Q: What does DFT-r2SCAN give for Am₄CmN₅ in I4/m?
A: The total magnetic moment is 31 μB per formula unit, the volume magnetization μ0M is 2.30 T and the spin polarization P at the Fermi energy is 100 %.